First-principles data

With DFT-PBEsol, we obtain for Mo₄Ru₃Al intermetallic (P4/mmm, #123) a bulk elastic modulus of 256 GPa.

With DFT (LDA), we obtain for TaBrCl (P3m1, #156) (remark: doubtful: the cells may be in different spin or electronic states, so their differences needn't come from the stated change) a formation energy from the elements of -1.21 eV atom⁻¹.

With DFT-PBEsol, we obtain for Ni₂CuZn intermetallic (C2/m, #12) a lowest optical phonon frequency at Γ (imaginary shown as negative) of 132.5 cm^-1.

Calculations on RuPt₂Au intermetallic (P4/mmm, #123) with DFT-r2SCAN yield a resistivity–mean free path product in the basal plane of 5.836 10⁻¹⁶ Ω m² and a (ρλ)_c of 9.849 10⁻¹⁶ Ω m².

Calculations on hafnium platinum silicide (HfPtSi) (F4̄3m, #216) with MACE-MPA-0 (machine-learned potential) yield a longitudinal sound velocity v_l (polycrystalline) of 4.791 km/s, a transverse elastic wave velocity in the polycrystal of 2.307 km/s and a Θ_D (elastic) of 290.3 K.

Calculations on BiLiOSe (P4/nmm, #129) with AM05+SOC yield an average volume per atom of 17.6 Å³/atom.

With DFT-PBEsol, we obtain for Si₂CN₄ (Aea2, #41) (ε_[100] = +1.2%, uniaxial) a theoretical E_g (direct) of 4.348 eV.

Calculations on ZrSbSe (Immm, #71) with DFT-HSE06 (remark: without LO-TO splitting) yield an ω_max(Γ) of 254 cm^-1.